Calculated properties

amorphous HfO2 with 6.7 OH per nm², reaction [C2H2N3]* + Hf(NMe2)4 → NMe2* + [C2H2N3]Hf(NMe2)3* (Hf(NMe2)4 = tetrakis(dimethylamido)hafnium) at a full inhibitor layer of 1,2,4-triazole (bound by triazole + OH* → C2H2N3* + H2O; 4.2 per nm²), 1.19 nm² cell, gas at 10 Pa by transition-state theory on optB88-vdW//r²SCAN+rVV10 (remark: not checked against measurements; an unconfirmed saddle; one patch of a glass that a learned potential made; with estimated vibrations) => log10 of the rate constant of the reaction from the adsorbed state in s⁻¹ (250 °C) 1.3
an adlayer of NH on Co/Si-terminated CoSi(100), 1.17 nm² cell by rev-vdW-DF2 => work function (6.8 per nm²) 3.07 eV, mean Bader charge per adsorbate (6.8 per nm²) -1.29 e, work function (10.2 per nm²) 2.42 eV, mean Bader charge per adsorbate (10.2 per nm²) -1.27 e
GaN/Si3N4 heterostructure formed on the polar surfaces of GaN, Ga atom (bonded to 3 N at 1.86 to 1.88 Å; 0.0 Å from the defect's centre; 1.1 Å into the GaN from the interface at the Ga face (0001) of GaN) at a Ga dangling bond (backed by three N) (charge +1; 1.1 Å into the GaN from the interface at the Ga face (0001) of GaN) in a stack by PBEsol ΔSCF on HSE06 geometries (remark: atoms' shifts narrowly missed their lab check; one small model of the interface) => core-level Ga 2p binding-energy shift (relative to the mean line inside the GaN without the defect) 1.17 eV, initial-state part of the Ga 2p shift (relative to the mean line inside the GaN without the defect) 1.25 eV, final-state (screening) part of the Ga 2p shift (relative to the mean line inside the GaN without the defect) -0.08 eV
beta-silicon nitride, point defect Mn_Si by r2SCAN => local moment on the Mn atom (charge -1, in its PAW sphere) 3.48 μB, local moment on the Mn atom (charge -2, in its PAW sphere) 4.24 μB
bare Ru(0001), C atom (in C9H15Pt; bonded to 3 C and Pt) of the adsorbed product of the step Pt(MeCp)Me3 → C9H15Pt* + H* (Pt(MeCp)Me3 dissociates at a C-H bond of the ring's methyl), coverage 0.99 per nm² by r²SCAN ΔSCF on r²SCAN+rVV10 geometries (remark: its lab check passed, but had no case like this; the product may have lower forms) => core-level C 1s binding energy (from the Fermi level, calibrated to one measured line) 285.42 eV
a-In-Ga-Zn-O (In:Ga:Zn = 4:1:1) containing an O_i defect, charge -2, as an oxide ion, with O bonded to In at 2.19 Å, In at 2.19 Å, In at 2.22 Å, In at 2.28 Å by r2SCAN (remark: a learned potential made the glass) => highest harmonic wavenumber of the defect's atoms, with the host held 496 cm-1, Bader charge of that O -1.27 e
amorphous 2:1:1 indium-gallium-zinc oxide, O atom (neighbours Zn at 1.99 Å (which has 4 O), In at 2.08 Å (5 O), In at 2.08 Å (5 O); 2.75 Å from the defect) at an O vacancy (charge 0; the missing O was bonded to 1 In and 2 Ga; nearest metals Ga at 1.6 Å, Ga at 1.6 Å, In at 2.1 Å, Zn at 3.2 Å and In at 3.2 Å) by HSE06 on r²SCAN geometries (remark: such values missed their lab check; a learned potential made the glass; the sign means little, as η is near 1) => quadrupole coupling C_Q of ¹⁷O -3.80 MHz, field-gradient asymmetry η 0.96
OsAl(110) (CsCl structure type) covered by a thin melt-quenched Al2O3 overlayer, 49 atoms/nm² layer, averaged over 2 samples, 102 Å² surface cell by r2SCAN (remark: not checked against measurements; a learned potential made the layer; the bare face reconstructs in this cell) => fraction of reflected electrons that keep their in-plane wavevector 0.45, fraction of electrons reflected into another band 0.46
N on O's site in amorphous In-Ga-Zn oxide (In:Ga:Zn = 10:1:1), at an O site originally bonded to In at 2.07 Å, In at 2.10 Å, In at 2.16 Å by r2SCAN (remark: a learned potential made the glass; not checked against measurements, and a related check on crystals missed; the RPA puts such levels lower in energy; one site in one model; in a larger cell the conduction band may take its electrons) => transition level below conduction band (+1/-1) 0.07 eV
amorphous InGaZnO4, O atom (bonded to 1 In, 2 Ga and 1 Zn; 3.41 Å from the defect) at an O vacancy (charge +2; the missing O was bonded to 1 In, 1 Ga and 2 Zn; nearest metals Zn at 1.9 Å, Ga at 2.1 Å, Zn at 2.5 Å, In at 3.0 Å and Ga at 3.1 Å) by r2SCAN (remark: not checked against measurements; a learned potential made the glass; without the cell's charged background, about 0.2 eV higher per unit of positive charge; with the core hole its sign may differ) => initial-state O 1s binding-energy shift (relative to its element's mean in the defect-free film) 0.95 eV, initial-state O 1s binding-energy shift (relative to the same atom without the defect) 0.50 eV
tantalum (Im-3m), (112) CTB, after a lateral shift from the ideal structure, 2% in-plane biaxial compressive strain by r2SCAN (remark: not checked against measurements) => fault energy 253 mJ/m²
reaction of NbCl5 with HCOOH to form Nb(HCOO)Cl4 and HCl in the gas phase by collision-limit rate theory on PBE0-D3(BJ)//ωB97X-D3(BJ) (remark: the same calculation in ωB97M-V missed its lab check on rates; no saddle was found, and the real rate may be far lower; a second search found a slower path, over a saddle) => log10 of an upper bound on the rate constant in cm³ molecule⁻¹ s⁻¹ (100 °C, high-pressure limit) -10.0, log10 of an upper bound on the rate constant in cm³ molecule⁻¹ s⁻¹ (200 °C, high-pressure limit) -10.0, log10 of an upper bound on the rate constant in cm³ molecule⁻¹ s⁻¹ (300 °C, high-pressure limit) -10.1, log10 of an upper bound on the rate constant in cm³ molecule⁻¹ s⁻¹ (400 °C, high-pressure limit) -10.1
reaction CH2CCHCHCHCHCC* → CH2CCHCH* + CHCHCC* on Si-terminated PtSi(011) (axes b < a < c) by harmonic transition-state theory on r²SCAN+rVV10//rev-vdW-DF2 (remark: the same calculation in rev-vdW-DF2 missed its lab check on barriers; a much lower path may exist) => log10 of the forward rate constant in s⁻¹ (200 °C) -9.0, log10 of the forward rate constant in s⁻¹ (300 °C) -5.3, log10 of the forward rate constant in s⁻¹ (400 °C) -2.7, log10 of the backward rate constant in s⁻¹ (300 °C, per site at unit coverages) -9.1
4H-SiC (P63mc) doped with 3.8×10²⁰ cm⁻³ Ge (0.781% of the Si sublattice), periodic array of neutral dopants, site beside 4 C (hexagonal), at the undoped r2SCAN lattice, a competing form, moved to the site beside 4 C (quasi-cubic), site symmetry 3m by r2SCAN (remark: not checked against measurements) => energy relative to the preferred form with site symmetry 3m 0.03 eV, mean nearest-neighbor distance of Ge 1.955 Å, shortest nearest-neighbor distance of Ge 1.954 Å, longest nearest-neighbor distance of Ge 1.959 Å, displacement of Ge from the lattice site 0.01 Å
Ta on Ti's site in amorphous TiSi, mean over sites by RPBE on r²SCAN geometries (remark: not checked against measurements; a learned potential made the glass; sites were chosen for an easy hop of the host's atom) => binding energy to a neighbouring Ti vacancy (positive if they attract) 0.00 eV, barrier to hop into a neighbouring Ti vacancy 1.12 eV, activation energy of the vacancy hop relative to Ti's own (barrier difference less binding) 0.29 eV
amorphous Al2O3 with 7.2 OH/nm², diethylzinc adsorbed, 1.11 nm² supercell, gas pressure 10 Pa by transition-state theory on HSE06-D3(BJ)//r²SCAN+rVV10 (remark: not checked against measurements; one patch of a glass that a learned potential made; the slab has a lower form) => log10 of the equilibrium fractional coverage by the intact molecule, ignoring reactions (250 °C) -2.8